DFT results

## TaZrPb2O6 (P4/mmm)
r2SCAN meta-GGA results
length of lattice vector a: 5.821 Å
cell parameter along the c axis: 4.108 Å
ρ_calc: 9.336 g/cm³
average nearest-neighbour interatomic distance: 2.197 Å
minimum distance from Ta to its nearest neighbors: 1.998 Å
longest Ta–neighbour distance in the first coordination sphere: 2.054 Å